Simulation summary

## Ag substituting for Al at the Σ5 (310)[001] symmetric tilt grain boundary in CsCl-type RhAl, substituting on the most compressed Al site, one solute atom per 0.84 nm²
r2SCAN results
remark: not checked against measurements
solute segregation energy, referenced to a substitutional site in bulk RhAl (negative values favour segregation): 0.72 eV